Crystal & Space group & Case & Functional & Remark & Result \\
\hline
MeSO3H adsorbed on Si(100)-(2×1), with one Cl on each dimer atom & - & adsorbed as the whole molecule, 0.85 per square nanometre & RPBE-D3//r2SCAN+rVV10 & not checked against measurements & adsorption energy, defined as E(adsorbate/surface) − E(surface) − E(free adsorbate) -0.28 eV \\
Mo/Si-terminated tetragonal MoSi$_2$(110) surface with an adsorbed CH$_3$ layer & - & in-plane cell area 1.25 nm² & rev-vdW-DF2 & not checked against measurements; the surface itself rearranges & average chemisorption or physisorption energy per adsorbate at 8.8 per nm², negative if bound -1.90 eV; average chemisorption or physisorption energy per adsorbate at 9.6 per nm², negative if bound -1.83 eV; average chemisorption or physisorption energy per adsorbate at 10.4 per nm², negative if bound -1.71 eV \\
Si2N2O & Cmc21 & N on O's site next to interstitial H, charge 0, Cs symmetry & PBEsol at r2SCAN's lattice & - & N–H bond length at the defect 1.025 angstrom \\
the reaction BCl* → B* + Cl* on Co(0001) & - & - & optB88-vdW//rev-vdW-DF2 & the same calculation in rev-vdW-DF2 missed its lab check & barrier height from the adsorbed reactant to the transition state 1.01 eV \\
La/Ta co-substituted Hf$_{0.5}$Zr$_{0.5}$O$_2$ (monoclinic, P21/c) with cation fractions of 6.25% and 6.25%, respectively & - & relaxed lattice parameters and positions (zero stress), one Hf$_{14}$Zr$_{14}$La$_2$Ta$_2$O$_{64}$ SQS, no configurational averaging & DFT-PBEsol & not checked against measurements & total energy difference with respect to the polar Pca2_1 polymorph -37.5 meV per formula unit \\
intermediate in the aqueous cleavage of the Si-N bond of Si(OH)3-NHBH2 (a cluster model of SiBN) by acid hydrolysis with H3O⁺ & - & 3 further explicit waters, etchant at 1 mol/L, associative path; at this point: adduct & B3LYP-D4/C-PCM & - & r(Si–N_leaving) 1.987 angstrom \\
surface-bound CH$_3$CH$_2$CH$_2$CH on silicon-terminated Mo$_3$Si(110) & - & - & rev-vdW-DF2 & - & smallest bond length between C of the adsorbate and Si of the surface 1.90 angstrom; smallest bond length between C of the adsorbate and Mo of the surface 2.21 angstrom; longest C-C bond length in the adsorbate 1.54 angstrom \\
polar Pca2₁ phase of ZrO$_2$ with 6.25 cat.% Co and compensating vacancies on 3.12% of O sites & - & unstressed, one Zr$_{30}$Co$_2$O$_{62}$ SQS, uniform polarization inversion, polar → tetragonal → reversed polar & DFT-PBEsol & not checked against measurements & E$_{reversed}$ − E$_{initial}$ (dopants fixed in place) 14.6 meV per formula unit; ½ΔP on switching, c-axis component 45.5 μC/cm² \\
cubic CoAl & Pm$\bar{3}$m & - & DFT-PBEsol & not checked against measurements & ballistic conductance per cross-sectional area of the bulk crystal for [111] transport at 300 K 0.439 ×10¹⁵ S/m² \\
cubic ZnTe & F$\bar{4}$3m & Ru interstitial, chemical potentials referenced to the elemental phases & r2SCAN+rVV10 with HSE06 band edges & a lower state may be missing; not checked against measurements & defect formation energy with E$_F$ halfway between the VBM and CBM 2.93 eV; most stable charge state with the Fermi level at midgap 0.00 e \\
gaseous Pt(cod)⁺ & - & doublet, cation of: (1,5-cyclooctadiene)platinum & ωB97X-D3(BJ) & - & shortest centre–ligand Pt–C bond distance 2.165 angstrom; center-to-ligand d$_{max}$(Pt–C) 2.182 angstrom \\
gas-phase dissociative ionization e⁻ + Ni(CO)(PMe3) → Ni(PMe3) + CO⁺ + 2 e⁻ & - & - & ωB97M-V//ωB97X-D3(BJ) & not checked against measurements; a ground state's spin is unsure & thermodynamic energy threshold E$_{thr}$ at 0 K 16.22 eV \\
a-SiO$_2$ (4.1 OH/nm²) & - & tricarbonyl(cycloheptatriene)molybdenum adsorbed on a full inhibitor layer of butylphosphonic acid (bound by BuPO3H2 + OH* → PC4H10O3* + H2O; 3.4 per nm²), A = 1.45 nm² per cell & transition-state theory on r2SCAN+rVV10 & not checked against measurements; one patch of a glass that a learned potential made; the slab has a lower form; with estimated vibrations & k$_B$ T² d ln k$_{des}$/dT for molecular desorption at 250 °C 0.53 eV; log10 of the desorption prefactor of the molecularly adsorbed species in s⁻¹ at 250 °C 17.9; 150 °C rate constant for desorption as the intact molecule, as log10(k/s⁻¹) 11.5; 250 °C rate constant for desorption as the intact molecule, as log10(k/s⁻¹) 12.8 \\
clean Ru(0001) & - & reaction Hf(NMe2)4 → C8H23HfN4* + H* (by C-H scission; Hf(NMe2)4 = tetrakis(dimethylamido)hafnium) at a full inhibitor layer of methanesulfonic acid (bound by MeSO3H → CH3SO3* + ½ H2; 5.7 per nm²), 1.57 nm² surface unit cell, gas-phase pressure of 10 Pa & transition-state theory on optB88-vdW//r2SCAN+rVV10 & not checked against measurements; a product has no bond to the surface, and might desorb; an inhibitor lifts off the surface, over an unknown barrier; assumes that the H is carried off; includes a rearrangement of the surface; the inhibitors move aside, over an unknown barrier; with estimated vibrations & log10(net TOF / s⁻¹) at 150 °C, without competing reactions -3.1; log10(net TOF / s⁻¹) at 250 °C, without competing reactions -3.8; log10(net TOF / s⁻¹) at 350 °C, without competing reactions -4.2 \\
Si-Sn bond breaking by HF(aq) in SiGeSn modeled as a SiF$_3$-SnH$_3$ cluster & - & plus 3 explicit H2O, etchant conc. 1 M, proceeding associatively & PBE0-D3(BJ)/SMD//B3LYP-D4 & this method missed its lab check; in ωB97M-V/SMD it lies below a neighboring minimum, so is no barrier from that side & TS4 Gibbs energy ΔG referenced to the separate reactants at 25 °C (transfer of hydrogen) 36.8 kJ mol⁻¹ \\
rock-salt MgO & - & In replacing Mg, charge +1, defect conc. 1E20 cm-3, w/o free-carrier scattering & HSE06 (partly with r2SCAN force constants) + T-matrix and Boltzmann transport & the same calculation in r2SCAN missed its lab check on dopants that give free carriers; the defect's scattering is probably a little low & κ$_{ph}$ at T = 200 K 58.4 W/m·K; κ$_{ph}$ at T = 400 K 31.5 W/m·K; κ$_{ph}$ at T = 600 K 20.9 W/m·K \\